Simulation summary

| Formula | System | Functional | Remark | Result |
|---|---|---|---|---|
| parallel-plate capacitor of wurtzite-type Al₀.₆₇Sc₀.₃₃N(0001) with both Al(111) plates grounded | 8 cation planes thick, ordered alloy with zigzag chains of the rarer cation, fcc Al strained to fit the film, abrupt single-domain model, with 2/3 N added for each outermost cation at its top interface, polarized toward the top interface, at the interface that the polarization points toward | r2SCAN+rVV10 | not checked against measurements; an electrode reconstructed | distance between the film's outermost cation plane and the first electrode plane 2.92 Å; buckling of the first electrode layer 0.32 Å; electrode Bader charge (half nearest the interface) 12.90 e/nm²; mean Bader charge on the outermost nitrogen atoms of the film -2.32 e; max. height of film N above the film's terminating cation layer 1.91 Å |
| polar tetragonal (P4mm) PbZr₀.₅Ti₀.₅O₃(001) slab between the (001) faces of two short-circuited platinum electrodes | 17 cation planes thick, ending in PbO, ordered alloy, fcc Pt strained to fit the film, abrupt single-domain model, at the interface that the polarization points away from | r2SCAN+rVV10 | not checked against measurements | distance between the film's outermost cation plane and the first electrode plane 2.61 Å; buckling of the first electrode layer 0.29 Å; electrode Bader charge (half nearest the interface) 0.90 e/nm²; mean Bader charge on the outermost oxygen atoms of the film -1.06 e; max. height of film O above the film's terminating cation layer 0.57 Å |
| a shorted capacitor of polar (Pca21) Hf0.5Zr0.5O2 (111) between Ru(0001) electrodes | 6 cation planes thick, ordered alloy, hcp Ru strained to fit the film, abrupt single-domain model, polarization counted from cubic fluorite, with Ta in place of all the outermost cations and 1/2 O added for each outermost cation at its top interface, polarized away from the top interface, at the interface that the polarization points away from | r2SCAN+rVV10 | not checked against measurements | distance between the film's outermost cation plane and the first electrode plane 3.33 Å; buckling of the first electrode layer 0.16 Å; electrode Bader charge (half nearest the interface) 2.49 e/nm²; mean Bader charge on the outermost oxygen atoms of the film -1.16 e; max. height of film O above the film's terminating cation layer 1.74 Å |
| a shorted capacitor of tetragonal (P4mm) KNbO3 (001) between Pt(001) electrodes | 17 cation planes thick, ending in KO, fcc Pt strained to fit the film, abrupt single-domain model, at the interface that the polarization points toward | r2SCAN+rVV10 | not checked against measurements | distance between the film's outermost cation plane and the first electrode plane 2.57 Å; buckling of the first electrode layer 0.44 Å; electrode Bader charge (half nearest the interface) 0.42 e/nm²; mean Bader charge on the outermost oxygen atoms of the film -1.09 e; max. height of film O above the film's terminating cation layer 0.19 Å |
| parallel-plate capacitor of wurtzite-type Al₀.₇₅Sc₀.₂₅N(0001) with both Ni(111) plates grounded | 8 cation planes thick, ordered alloy with zigzag chains of the rarer cation, fcc Ni strained to fit the film, abrupt single-domain model, at the interface that the polarization points toward | r2SCAN+rVV10 | not checked against measurements | distance between the film's outermost cation plane and the first electrode plane 2.27 Å; buckling of the first electrode layer 0.47 Å; electrode Bader charge (half nearest the interface) -5.05 e/nm²; mean magnetic moment in the electrode's first plane 0.62 μB; mean Bader charge on the outermost nitrogen atoms of the film -2.23 e; max. height of film N above the film's terminating cation layer -0.37 Å |
| parallel-plate capacitor of wurtzite-type AlN(0001) with both Pt(111) plates grounded | 6 cation planes thick, fcc Pt strained to fit the film, abrupt single-domain model, at the interface that the polarization points away from | r2SCAN+rVV10 | not checked against measurements; an electrode reconstructed | distance between the film's outermost cation plane and the first electrode plane 2.64 Å; buckling of the first electrode layer 0.34 Å; electrode Bader charge (half nearest the interface) 1.27 e/nm²; mean Bader charge on the outermost nitrogen atoms of the film -1.94 e; max. height of film N above the film's terminating cation layer 0.53 Å |
| polar tetragonal (P4mm) PbTiO₃(001) slab between the (001) faces of two short-circuited silver electrodes | 17 cation planes thick, ending in PbO, fcc Ag strained to fit the film, abrupt single-domain model, at the interface that the polarization points toward | r2SCAN+rVV10 | not checked against measurements; the electrode is strained by up to 5.0% | distance between the film's outermost cation plane and the first electrode plane 2.70 Å; buckling of the first electrode layer 0.27 Å; electrode Bader charge (half nearest the interface) -0.86 e/nm²; mean Bader charge on the outermost oxygen atoms of the film -1.19 e; max. height of film O above the film's terminating cation layer -0.27 Å |
| polar tetragonal (P4mm) PbTiO₃(001) slab between the (001) faces of two short-circuited platinum electrodes | 17 cation planes thick, ending in PbO, at -3% biaxial strain, fcc Pt strained to fit the film, abrupt single-domain model, at the interface that the polarization points away from | r2SCAN+rVV10 | not checked against measurements | distance between the film's outermost cation plane and the first electrode plane 2.68 Å; buckling of the first electrode layer 0.33 Å; electrode Bader charge (half nearest the interface) 1.08 e/nm²; mean Bader charge on the outermost oxygen atoms of the film -1.01 e; max. height of film O above the film's terminating cation layer 0.55 Å |
| short-circuited TiN(111)/Pca2_1-Hf₀.₅Zr₀.₅O₂(001)/TiN(111) heterostructure with each electrode terminated by its Ti plane | 8 cation planes thick, ordered alloy, rock-salt TiN strained to fit the film, abrupt single-domain model, polarization counted from cubic fluorite, at the interface that the polarization points away from | r2SCAN+rVV10 | not checked against measurements; the film became distorted at an interface | distance between the film's outermost cation plane and the first electrode plane 2.76 Å; buckling of the first electrode layer 0.17 Å; electrode Bader charge (half nearest the interface) 6.10 e/nm²; mean Bader charge on the outermost oxygen atoms of the film -1.40 e; max. height of film O above the film's terminating cation layer 1.67 Å |
| (001)-oriented ferroelectric BaTiO₃ film (P4mm) sandwiched between short-circuited nickel-terminated NiAl(001) electrodes | 16 cation planes thick, ending in TiO2 below and BaO above, CsCl-type NiAl strained to fit the film, abrupt single-domain model, polarized toward the top interface, at the interface that the polarization points toward | r2SCAN+rVV10 | not checked against measurements | distance between the film's outermost cation plane and the first electrode plane 2.82 Å; buckling of the first electrode layer 0.14 Å; electrode Bader charge (half nearest the interface) -1.46 e/nm²; mean Bader charge on the outermost oxygen atoms of the film -1.24 e; max. height of film O above the film's terminating cation layer -0.12 Å |
| short-circuited Cu/o-ZrO₂/Cu heterostructure (polar Pca2_1 phase, all layers (111)-oriented) | 6 cation planes thick, fcc Cu strained to fit the film, abrupt single-domain model, polarization counted from cubic fluorite, at the interface that the polarization points toward | r2SCAN+rVV10 | not checked against measurements; the electrode is strained by up to 5.3% | distance between the film's outermost cation plane and the first electrode plane 2.80 Å; buckling of the first electrode layer 0.42 Å; electrode Bader charge (half nearest the interface) -0.66 e/nm²; mean Bader charge on the outermost oxygen atoms of the film -1.31 e; max. height of film O above the film's terminating cation layer 0.89 Å |
| a shorted capacitor of tetragonal (P4mm) PbTiO3 (001) between VO2-ended SrVO3(001) electrodes | 17 cation planes thick, ending in PbO, cubic perovskite SrVO3 strained to fit the film, abrupt single-domain model, at the interface that the polarization points toward | r2SCAN+rVV10 | not checked against measurements | distance between the film's outermost cation plane and the first electrode plane 1.78 Å; buckling of the first electrode layer 0.07 Å; electrode Bader charge (half nearest the interface) -1.93 e/nm²; mean Bader charge on the outermost oxygen atoms of the film -1.24 e; max. height of film O above the film's terminating cation layer -0.24 Å |
| a shorted capacitor of wurtzite Ga0.67Sc0.33N (0001) between Al(111) electrodes | 8 cation planes thick, ordered alloy with zigzag chains of the rarer cation, fcc Al strained to fit the film, single domain, at the interface that the polarization points toward | r2SCAN+rVV10 | not checked against measurements; an electrode reconstructed; an interface reacted | distance between the film's outermost cation plane and the first electrode plane 2.63 Å; buckling of the first electrode layer 0.14 Å; electrode Bader charge (half nearest the interface) -0.20 e/nm²; mean Bader charge on the outermost nitrogen atoms of the film -1.65 e; max. height of film N above the film's terminating cation layer -0.59 Å |
| short-circuited W(110)/Hf₀.₅Zr₀.₅O₂(001)/W(110) capacitor with a polar Pca2_1 film | 8 cation planes thick, ordered alloy, bcc W strained to fit the film, abrupt single-domain model, polarization counted from cubic fluorite, with 1/6 O added for each outermost cation at its top interface, polarized toward the top interface, at the interface that the polarization points toward | r2SCAN+rVV10 | not checked against measurements | distance between the film's outermost cation plane and the first electrode plane 2.60 Å; buckling of the first electrode layer 0.38 Å; electrode Bader charge (half nearest the interface) 1.10 e/nm²; mean Bader charge on the outermost oxygen atoms of the film -1.26 e; max. height of film O above the film's terminating cation layer 1.17 Å |
| VN(110)/FE-Hf₀.₅Zr₀.₅O₂(001) (Pca2_1)/VN(110) junction at zero bias (short circuit) | 8 cation planes thick, ordered alloy, rock-salt VN strained to fit the film, single domain, polarization counted from cubic fluorite, at the interface that the polarization points away from | r2SCAN+rVV10 | not checked against measurements; the electrode is strained by up to 6.4%; an electrode reconstructed; an interface reacted; the film reconstructed here | distance between the film's outermost cation plane and the first electrode plane 2.38 Å; buckling of the first electrode layer 1.42 Å; electrode Bader charge (half nearest the interface) 1.72 e/nm²; mean Bader charge on the outermost oxygen atoms of the film -1.27 e; max. height of film O above the film's terminating cation layer 2.71 Å |
| polar tetragonal (P4mm) KNbO₃(001) slab between the (001) faces of two short-circuited palladium electrodes | 17 cation planes thick, ending in KO, fcc Pd strained to fit the film, abrupt single-domain model, at the interface that the polarization points away from | r2SCAN+rVV10 | not checked against measurements | distance between the film's outermost cation plane and the first electrode plane 2.51 Å; buckling of the first electrode layer 0.43 Å; electrode Bader charge (half nearest the interface) 1.38 e/nm²; mean Bader charge on the outermost oxygen atoms of the film -1.07 e; max. height of film O above the film's terminating cation layer 0.31 Å |
| a shorted capacitor of polar (Pca21) HfO2 (001) between Ir(111) electrodes | 8 cation planes thick, fcc Ir strained to fit the film, abrupt single-domain model, polarization counted from cubic fluorite, at the interface that the polarization points away from | r2SCAN+rVV10 | not checked against measurements; the electrode is strained by up to 6.4% | distance between the film's outermost cation plane and the first electrode plane 3.16 Å; buckling of the first electrode layer 0.00 Å; electrode Bader charge (half nearest the interface) 1.19 e/nm²; mean Bader charge on the outermost oxygen atoms of the film -1.13 e; max. height of film O above the film's terminating cation layer 1.18 Å |
| a shorted capacitor of wurtzite AlN (0001) between Al(001) electrodes | 8 cation planes thick, fcc Al strained to fit the film, abrupt single-domain model, at the interface that the polarization points toward | r2SCAN+rVV10 | not checked against measurements; an electrode reconstructed | distance between the film's outermost cation plane and the first electrode plane 2.55 Å; buckling of the first electrode layer 0.12 Å; electrode Bader charge (half nearest the interface) -4.10 e/nm²; mean Bader charge on the outermost nitrogen atoms of the film -2.40 e; max. height of film N above the film's terminating cation layer -0.60 Å |
| a shorted capacitor of polar (Pca21) ZrO2 (001) between N-ended WN(0001) electrodes | 8 cation planes thick, NiAs-type WN strained to fit the film, abrupt single-domain model, polarization counted from cubic fluorite, at the interface that the polarization points away from | r2SCAN+rVV10 | not checked against measurements; the electrode is strained by up to 6.8%; an electrode reconstructed | distance between the film's outermost cation plane and the first electrode plane 3.81 Å; buckling of the first electrode layer 0.24 Å; electrode Bader charge (half nearest the interface) 2.67 e/nm²; mean Bader charge on the outermost oxygen atoms of the film -1.23 e; max. height of film O above the film's terminating cation layer 1.31 Å |
| polar tetragonal (P4mm) BaTiO₃(001) slab between the (001) faces of two short-circuited aluminum electrodes | 16 cation planes thick, ending in TiO2 below and BaO above, fcc Al strained to fit the film, abrupt single-domain model, polarized toward the top interface, polarity named as it started, at the interface that the polarization points toward | r2SCAN+rVV10 | not checked against measurements; the film lost most of its polarization as it relaxed; an electrode reconstructed | distance between the film's outermost cation plane and the first electrode plane 2.81 Å; buckling of the first electrode layer 1.01 Å; electrode Bader charge (half nearest the interface) 3.24 e/nm²; mean Bader charge on the outermost oxygen atoms of the film -1.58 e; max. height of film O above the film's terminating cation layer 0.53 Å |
| a shorted capacitor of wurtzite AlN (0001) between MoSi2(110) electrodes | 8 cation planes thick, tetragonal MoSi2 strained to fit the film, abrupt single-domain model, at the interface that the polarization points away from | r2SCAN+rVV10 | not checked against measurements; an electrode reconstructed | distance between the film's outermost cation plane and the first electrode plane 2.74 Å; buckling of the first electrode layer 1.41 Å; electrode Bader charge (half nearest the interface) 5.36 e/nm²; mean Bader charge on the outermost nitrogen atoms of the film -2.29 e; max. height of film N above the film's terminating cation layer 0.70 Å |
| tetragonal-phase (P4mm) PbTiO₃(001) with RuO₂-terminated SrRuO₃(001) top and bottom contacts shorted together | 17 cation planes thick, ending in PbO, at -2% biaxial strain, cubic perovskite SrRuO3 strained to fit the film, abrupt single-domain model, at the interface that the polarization points toward | r2SCAN+rVV10 | not checked against measurements | distance between the film's outermost cation plane and the first electrode plane 1.70 Å; buckling of the first electrode layer 0.19 Å; electrode Bader charge (half nearest the interface) -3.46 e/nm²; mean Bader charge on the outermost oxygen atoms of the film -1.17 e; max. height of film O above the film's terminating cation layer -0.42 Å |
| (001)-oriented ferroelectric PbTiO₃ film (P4mm) sandwiched between short-circuited cobalt-terminated CoAl(001) electrodes | 17 cation planes thick, ending in TiO2, CsCl-type CoAl strained to fit the film, abrupt single-domain model, at the interface that the polarization points toward | r2SCAN+rVV10 | not checked against measurements | distance between the film's outermost cation plane and the first electrode plane 1.69 Å; buckling of the first electrode layer 0.00 Å; electrode Bader charge (half nearest the interface) 0.20 e/nm²; mean Bader charge on the outermost oxygen atoms of the film -1.22 e; max. height of film O above the film's terminating cation layer -0.22 Å |
| short-circuited Mo(110)/Hf₀.₅Zr₀.₅O₂(001)/Mo(110) capacitor with a polar Pca2_1 film | 8 cation planes thick, ordered alloy, bcc Mo strained to fit the film, abrupt single-domain model, polarization counted from cubic fluorite, with 1/2 H added for each outermost cation at its top interface, polarized away from the top interface, at the interface that the polarization points away from | r2SCAN+rVV10 | not checked against measurements | distance between the film's outermost cation plane and the first electrode plane 2.83 Å; buckling of the first electrode layer 0.28 Å; electrode Bader charge (half nearest the interface) 4.57 e/nm²; mean Bader charge on the outermost hydrogen atoms of the film -0.51 e; mean Bader charge on the outermost oxygen atoms of the film -1.24 e; max. height of film H above the film's terminating cation layer 1.79 Å |
| a shorted capacitor of tetragonal (P4mm) BaTiO3 (001) between TiN(001) electrodes | 16 cation planes thick, ending in TiO2 below and BaO above, rock-salt TiN strained to fit the film, abrupt single-domain model, polarized toward the top interface, at the interface that the polarization points away from | r2SCAN+rVV10 | not checked against measurements; the electrode is strained by up to 6.1% | distance between the film's outermost cation plane and the first electrode plane 2.20 Å; buckling of the first electrode layer 0.21 Å; electrode Bader charge (half nearest the interface) 2.24 e/nm²; mean Bader charge on the outermost oxygen atoms of the film -1.28 e; max. height of film O above the film's terminating cation layer 0.15 Å |
| zero-bias junction of w-AlN(0001) with Co-terminated CoAl(001) on both sides | 8 cation planes thick, CsCl-type CoAl strained to fit the film, abrupt single-domain model, at the interface that the polarization points toward | r2SCAN+rVV10 | not checked against measurements | distance between the film's outermost cation plane and the first electrode plane 1.84 Å; buckling of the first electrode layer 0.18 Å; electrode Bader charge (half nearest the interface) -6.20 e/nm²; mean Bader charge on the outermost nitrogen atoms of the film -2.33 e; max. height of film N above the film's terminating cation layer -0.54 Å |
| short-circuited Cu/o-HfO₂/Cu heterostructure (polar Pca2_1 phase, all layers (111)-oriented) | 6 cation planes thick, fcc Cu strained to fit the film, abrupt single-domain model, polarization counted from cubic fluorite, at the interface that the polarization points toward | r2SCAN+rVV10 | not checked against measurements; the electrode is strained by up to 6.2%; an electrode reconstructed | distance between the film's outermost cation plane and the first electrode plane 2.91 Å; buckling of the first electrode layer 1.22 Å; electrode Bader charge (half nearest the interface) -0.64 e/nm²; mean Bader charge on the outermost oxygen atoms of the film -1.31 e; max. height of film O above the film's terminating cation layer 0.82 Å |
| zero-bias junction of w-AlN(0001) with Ti-terminated TiN(111) on both sides | 6 cation planes thick, rock-salt TiN strained to fit the film, abrupt single-domain model, at the interface that the polarization points away from | r2SCAN+rVV10 | not checked against measurements | distance between the film's outermost cation plane and the first electrode plane 2.62 Å; buckling of the first electrode layer 0.00 Å; electrode Bader charge (half nearest the interface) 5.36 e/nm²; mean Bader charge on the outermost nitrogen atoms of the film -2.27 e; max. height of film N above the film's terminating cation layer 0.58 Å |
| short-circuited Ir(111)/ZrO₂(001)/Ir(111) capacitor with a polar Pca2_1 film | 8 cation planes thick, fcc Ir strained to fit the film, abrupt single-domain model, polarization counted from cubic fluorite, at the interface that the polarization points away from | r2SCAN+rVV10 | not checked against measurements; the electrode is strained by up to 6.2%; the film reconstructed here | distance between the film's outermost cation plane and the first electrode plane 3.12 Å; buckling of the first electrode layer 0.15 Å; electrode Bader charge (half nearest the interface) 1.07 e/nm²; mean Bader charge on the outermost oxygen atoms of the film -1.15 e; max. height of film O above the film's terminating cation layer 1.18 Å |
| (001)-oriented ferroelectric BaTiO₃ film (P4mm) sandwiched between short-circuited cobalt-terminated CoAl(001) electrodes | 17 cation planes thick, ending in BaO, CsCl-type CoAl strained to fit the film, abrupt single-domain model, at the interface that the polarization points toward | r2SCAN+rVV10 | not checked against measurements | distance between the film's outermost cation plane and the first electrode plane 2.26 Å; buckling of the first electrode layer 0.24 Å; electrode Bader charge (half nearest the interface) -0.10 e/nm²; mean Bader charge on the outermost oxygen atoms of the film -1.25 e; max. height of film O above the film's terminating cation layer 0.07 Å |
| short-circuited TaC(111)/Pca2_1-ZrO₂(001)/TaC(111) heterostructure with each electrode terminated by its Ta plane | 8 cation planes thick, rock-salt TaC strained to fit the film, abrupt single-domain model, polarization counted from cubic fluorite, at the interface that the polarization points toward | r2SCAN+rVV10 | not checked against measurements | distance between the film's outermost cation plane and the first electrode plane 2.63 Å; buckling of the first electrode layer 0.20 Å; electrode Bader charge (half nearest the interface) 1.08 e/nm²; mean Bader charge on the outermost oxygen atoms of the film -1.34 e; max. height of film O above the film's terminating cation layer 0.95 Å |
| a shorted capacitor of monoclinic (P21/c) Hf0.5Zr0.5O2 (001) between Si-ended CoSi2(001) electrodes | 8 cation planes thick, ordered alloy, clamped to the polar phase's lattice, twofold axis a along the polar phase's long axis, fluorite-type CoSi2 strained to fit the film, abrupt single-domain model, at the wider of its two interfaces | r2SCAN+rVV10 | not checked against measurements; the electrode is strained by up to 5.1% | distance between the film's outermost cation plane and the first electrode plane 2.59 Å; buckling of the first electrode layer 0.17 Å; electrode Bader charge (half nearest the interface) 2.64 e/nm²; mean Bader charge on the outermost oxygen atoms of the film -1.49 e; max. height of film O above the film's terminating cation layer 0.99 Å |